First-principles data

| Formula | Symmetry | Functional | Remark | Bulk modulus K [GPa] |
|---|---|---|---|---|
| Be4Zn2S3Se3 | P3m1, trigonal | PET-OMAD-S (machine-learned potential) | - | 78 |
| Cd6SSe2Te3 | P3m1 | PET-OMAD-S (machine-learned potential) | - | 45 |
| Co2Cu2Al | I4/mmm, tetragonal | PET-OMat-S (machine-learned potential) | - | 159 |
| MnCoSe2 | P-4m2, tetragonal | rVV10 | doubtful | 33 |
| K2ScH5 | P4/mmm, tetragonal | vdW-DF3-opt1 | - | 16 |
| Au2AgZn | R-3m, rhombohedral | DFT (PBEsol) | - | 142 |
| Cs2RbInF4 | P2/m, monoclinic | PET-MAD-S 1.6+D3(BJ) (machine-learned potential) | - | 31 |
| RhCu5 | R32, rhombohedral | PET-OMAD-S (machine-learned potential) | - | 171 |
| MoIr2Cu | P4/mmm, tetragonal | HSEsol | - | 296 |
| FrRbAg2Te2 | P-3m1, trigonal | AM05 | - | 24 |
| Zn4SSeTe2 | I-42m, tetragonal | DFT (PBEsol) | - | 59 |
| CsNa2CuO2 | I4/mmm, tetragonal | DFT (PBEsol) | - | 41 |
| CaCdAg4S4 | C2/m, monoclinic | PET-OMAD-S+D3(BJ) (machine-learned potential) | - | 81 |
| ZrW3S7Se | P3m1, trigonal | rVV10 | - | 48 |
| Sr2Sn4SbAs3 | Cm, monoclinic | PET-OMAD-S (machine-learned potential) | - | 41 |
| TiNbPt6 | P4/mmm, tetragonal | PET-MAD-S 1.6 (machine-learned potential) | - | 204 |